{"formula": "coincidence interface of B20 CoSi(001) with O-terminated α-quartz SiO2(0001)", "case": "matched at 8:7 surface cells, rotated by 0°, SiO2 strained by 2.9% and 1.8%", "xc": "r2SCAN", "remark": "not checked against measurements; an idealized interface; a lower structure may exist; the partner has distorted; the bare oxygen-rich face may have a lower form; the interface was relaxed in a higher electronic state; its electronic or magnetic state is unsure", "work of cleavage in CoSi, interfacial layer retained at the interface [J/m2]": 3.19}
{"formula": "coincidence interface of B20 CoSi(001) with Ti-terminated TiN(111)", "case": "matched at 6:15 surface cells, rotated by 0°, TiN strained by 1.5% and -2.4%", "xc": "RPBE", "remark": "not checked against measurements; an idealized interface; the interface was relaxed in a higher electronic state; its electronic or magnetic state is unsure", "work of cleavage in CoSi, interfacial layer retained at the interface [J/m2]": 2.67}